First-principles data

Q: What does rev-vdW-DF2 give for OH/Al3Ti(110) (Al-terminated)?
A: The shortest O–Al bond length between adsorbate and surface is 1.91 Å and the O–H bond length in the adsorbate is 0.98 Å.

Task: estimate the r²SCAN result for a single oxygen vacancy near the interface between (100)-oriented orthorhombic Hf0.5Zr0.5O2 and the amorphous SiO2 beneath it (5.0 Å into the amorphous SiO2 from interface 1, total charge 0, reaction: Si-Si + H2 → Si-H + H-Si) (remark: one path at one site in one model; may include a change elsewhere in the stack; only H's modes are counted; not checked against measurements).
Answer: ZPE correction to E_a,fwd with ordinary hydrogen (protium) 0.074 eV, forward-barrier shift from zero-point motion with deuterium 0.052 eV, change in reverse barrier height due to zero-point energy, H case -0.101 eV, change in reverse barrier height due to zero-point energy, D case -0.072 eV, ΔZPE of reaction for H 0.175 eV and reaction ZPE change, products minus reactants, with D 0.124 eV

Task: estimate the RPBE result for an O₂Si-back-bonded Si dangling bond near the SiO2/Si(110) interface (1.4 Å into the amorphous SiO2 from interface 1, total charge 0, reaction: Si• + NH3 → Si-NH2 + H) (remark: one path at one site in one model; the released atom ends up bonded, not free; an end point may not be fully relaxed; not checked against measurements).
Answer: energy change from the isolated neutral dangling bond and gaseous NH3 to the initial state 1.03 eV

Task: estimate the HSE06 on r²SCAN geometries result for a Zn atom (bonded to 4 O; 3.41 Å from the defect) at an O vacancy holding one H (charge +1; as H on metal; the missing O was bonded to 1 In and 3 Zn; nearest metals Zn at 2.0 Å, In at 2.1 Å, Zn at 2.4 Å, Zn at 2.5 Å and Zn at 3.4 Å) in In-Ga-Zn oxide (amorphous, 3:1:2 metal atomic ratio) (remark: such values missed their lab check; a learned potential made the glass).
Answer: ⁶⁷Zn quadrupole coupling constant (C_Q) 26.7 MHz